First-principles data

crystal	space group	method	remark	result
orthorhombic Sm11Mg9Ni4	Cmmm	r2SCAN meta-GGA	4f moments left out; the magnetic order is undecided	largest local moment 0.18 μ_B; magnetisation μ0M 0.00 T; modulus of the electron spin polarization P(EF) 0.00 %; energy of the lowest non-ferromagnetic order relative to the ferromagnetic state -2 meV per magnetic atom
NaTi4Te8	R-3m	r²SCAN+rVV10	the magnetic order is undecided	largest local moment 0.41 μ_B; magnetisation μ0M 0.04 T; modulus of the electron spin polarization P(EF) 54 %; energy of the lowest non-ferromagnetic order relative to the ferromagnetic state 0.0 meV per magnetic atom
monoclinic ReCd11As24	P2	r²SCAN+rVV10	the magnetic order is undecided	largest local moment 0.56 μ_B; magnetisation μ0M 0.00 T; modulus of the electron spin polarization P(EF) 0.00 %; energy of the lowest non-ferromagnetic order relative to the ferromagnetic state -2 meV per magnetic atom
trigonal FeNiCuGe2	P3m1	r2SCAN meta-GGA	the magnetic order is undecided	largest local moment 2.58 μ_B; magnetisation μ0M 0.00 T; modulus of the electron spin polarization P(EF) 0.00 %; energy of the lowest non-ferromagnetic order relative to the ferromagnetic state -1 meV per magnetic atom
ScCo3Zn9	C2/m	r2SCAN meta-GGA	the magnetic order is undecided	largest local moment 1.51 μ_B; magnetisation μ0M 0.27 T; modulus of the electron spin polarization P(EF) 6 %; energy of the lowest non-ferromagnetic order relative to the ferromagnetic state 4 meV per magnetic atom
orthorhombic Sc3CP	Cmcm	r2SCAN meta-GGA	-	largest local moment 0.13 μ_B; magnetisation μ0M 0.00 T; modulus of the electron spin polarization P(EF) 0.00 %
Ca8WMo15O32	C2	r²SCAN+U	-	largest local moment 1.78 μ_B; magnetisation μ0M 0.00 T; energy of the lowest non-ferromagnetic order relative to the ferromagnetic state -85 meV per magnetic atom
cubic Zn2Co3O8	P4_332	r2SCAN meta-GGA	-	largest local moment 0.68 μ_B; magnetisation μ0M 0.00 T; energy of the lowest non-ferromagnetic order relative to the ferromagnetic state -7 meV per magnetic atom
MgMnAlS4	Imma	r2SCAN meta-GGA	-	largest local moment 3.79 μ_B; magnetisation μ0M 0.35 T; modulus of the electron spin polarization P(EF) 100 %; energy of the lowest non-ferromagnetic order relative to the ferromagnetic state 30 meV per magnetic atom
NdIG (Nd3Fe5O12)	-	r²SCAN+U	4f moments left out	largest local moment 3.99 μ_B; magnetisation μ0M 0.23 T; energy of the lowest non-ferromagnetic order relative to the ferromagnetic state -193 meV per magnetic atom
NaYIrO4	Amm2	r2SCAN meta-GGA	the magnetic order is undecided	largest local moment 0.53 μ_B; magnetisation μ0M 0.03 T; modulus of the electron spin polarization P(EF) 13 %; energy of the lowest non-ferromagnetic order relative to the ferromagnetic state -1 meV per magnetic atom
cubic Ni16Ti7SnO32	P-43m	HSE06 hybrid DFT	the magnetic order is undecided	largest local moment 1.71 μ_B; magnetisation μ0M 0.32 T
monoclinic Rb16K7Rh8SnCl48	Cm	HSEsol	the magnetic order is undecided	largest local moment 0.67 μ_B; magnetisation μ0M 0.00 T
CsRuS2	C2/c	r2SCAN meta-GGA	-	largest local moment 0.81 μ_B; magnetisation μ0M 0.00 T; energy of the lowest non-ferromagnetic order relative to the ferromagnetic state -36 meV per magnetic atom
Ag18Bi5RuSe18	P1	r²SCAN+rVV10	-	largest local moment 0.51 μ_B; magnetisation μ0M 0.00 T; energy of the lowest non-ferromagnetic order relative to the ferromagnetic state -3 meV per magnetic atom
tetragonal In31RuO32	I4mm	r2SCAN meta-GGA	the magnetic order is undecided	largest local moment 0.75 μ_B; magnetisation μ0M 0.01 T; energy of the lowest non-ferromagnetic order relative to the ferromagnetic state 0.0 meV per magnetic atom
CrMn4Co10Si5	R-3m	r2SCAN meta-GGA	-	largest local moment 3.10 μ_B; magnetisation μ0M 1.28 T; modulus of the electron spin polarization P(EF) 100 %; energy of the lowest non-ferromagnetic order relative to the ferromagnetic state 37 meV per magnetic atom
Ti4ZnN2	R-3m	r2SCAN meta-GGA	the magnetic order is undecided	largest local moment 0.11 μ_B; magnetisation μ0M 0.07 T; modulus of the electron spin polarization P(EF) 15 %; energy of the lowest non-ferromagnetic order relative to the ferromagnetic state 1 meV per magnetic atom
hexagonal CeCo3B2	P6/mmm	r2SCAN meta-GGA	-	largest local moment 0.73 μ_B; magnetisation μ0M 0.00 T; modulus of the electron spin polarization P(EF) 40 %; energy of the lowest non-ferromagnetic order relative to the ferromagnetic state -24 meV per magnetic atom
cubic Sc2CoZn	Fm-3m	r2SCAN meta-GGA	-	largest local moment 1.50 μ_B; magnetisation μ0M 0.09 T; modulus of the electron spin polarization P(EF) 21 %; energy of the lowest non-ferromagnetic order relative to the ferromagnetic state 28 meV per magnetic atom
orthorhombic Y5Cu2Te2	Cmce	r²SCAN+rVV10	-	largest local moment 0.09 μ_B; magnetisation μ0M 0.04 T; modulus of the electron spin polarization P(EF) 22 %
triclinic Co8AlB15O32	P1	r²SCAN+U	-	largest local moment 2.63 μ_B; magnetisation μ0M 0.00 T; energy of the lowest non-ferromagnetic order relative to the ferromagnetic state -5 meV per magnetic atom
trigonal Ni2SnSe3	P-3m1	r²SCAN+rVV10	the magnetic order is undecided	largest local moment 1.10 μ_B; magnetisation μ0M 0.00 T; modulus of the electron spin polarization P(EF) 0.00 %; energy of the lowest non-ferromagnetic order relative to the ferromagnetic state -3 meV per magnetic atom
orthorhombic Ti3Fe	Immm	r2SCAN meta-GGA	-	largest local moment 1.20 μ_B; magnetisation μ0M 0.09 T; modulus of the electron spin polarization P(EF) 15 %
triclinic Y16Mo15PoO48	P-1	r²SCAN+U	-	largest local moment 1.72 μ_B; magnetisation μ0M 0.05 T; energy of the lowest non-ferromagnetic order relative to the ferromagnetic state -51 meV per magnetic atom
triclinic Ba3BiMg8(PO4)8	P-1	r²SCAN0	the magnetic order is undecided	largest local moment 0.19 μ_B; magnetisation μ0M 0.02 T
triclinic MgV5O10	P1	r²SCAN+U+rVV10	-	largest local moment 1.45 μ_B; magnetisation μ0M 0.47 T; energy of the lowest non-ferromagnetic order relative to the ferromagnetic state 3 meV per magnetic atom
Ga8V7SbO24	C2/m	r²SCAN+U	the magnetic order is undecided	largest local moment 2.25 μ_B; magnetisation μ0M 0.17 T; modulus of the electron spin polarization P(EF) 100 %; energy of the lowest non-ferromagnetic order relative to the ferromagnetic state -8 meV per magnetic atom
Li2Sr2Ni15	R-3m	r2SCAN meta-GGA	-	largest local moment 0.67 μ_B; magnetisation μ0M 0.38 T; modulus of the electron spin polarization P(EF) 70 %; energy of the lowest non-ferromagnetic order relative to the ferromagnetic state 30 meV per magnetic atom
rhombohedral Zn7Hf8VF48	R-3	PBE0	the magnetic order is undecided	largest local moment 2.27 μ_B; magnetisation μ0M 0.03 T
tetragonal Mg2NiIr5B2	P4/mbm	r2SCAN meta-GGA	the magnetic order is undecided	largest local moment 0.83 μ_B; magnetisation μ0M 0.00 T; modulus of the electron spin polarization P(EF) 0.00 %; energy of the lowest non-ferromagnetic order relative to the ferromagnetic state -1 meV per magnetic atom
triclinic Cs8FeAu8I16Br7	P1	r²SCAN+rVV10	-	largest local moment 3.37 μ_B; magnetisation μ0M 0.03 T; modulus of the electron spin polarization P(EF) 5 %; energy of the lowest non-ferromagnetic order relative to the ferromagnetic state 11 meV per magnetic atom